DFT results

[rev-vdW-DF2] tetragonal CdSiN₂ (I4̄m2, tetragonal): energy of formation = 0.39 eV per atom
[PET-MAD-S 1.6 (machine-learned potential)] rhombohedral Ta₃Mo₃Pt₂ (R32, rhombohedral): energy of formation = -0.31 eV per atom
[r2SCAN] KSnSb (P3m1): energy of formation = -0.42 eV per atom
[PET-MAD-S 1.6 (machine-learned potential)] trigonal MgPbSnSe₃ (P3m1, trigonal): energy of formation = -0.82 eV per atom
[TPSS] orthorhombic TiRuPdPt (Pmmm, orthorhombic): energy of formation = -0.56 eV per atom
[vdW-DF-cx] Sn2ZnO3 (C2/m) (remark: doubtful: it includes the strain energy of another functional's geometry): energy of formation = -1.17 eV per atom
[PBEsol] orthorhombic BaAgAsO₄ (Cmcm, orthorhombic): energy of formation = -1.61 eV per atom
[OFR2] tetragonal Hf₂TaRu (P4/mmm, tetragonal): energy of formation = -0.33 eV per atom